{"compound": "Co₃Fe₄Ni", "space_group": "No. 229", "system": "+2% uniaxial deformation along [111], cell otherwise fixed", "method": "DFT-PBE", "calculated bandgap [eV]": 0.00}